Calculated properties

YLuF6 [Fm-3m, no. 225] | WC (remark: doubtful: it includes the strain energy of another functional's geometry) | energy of mixing from LuF3 and YF3 in the Pm-3m structure: -0.314 meV/atom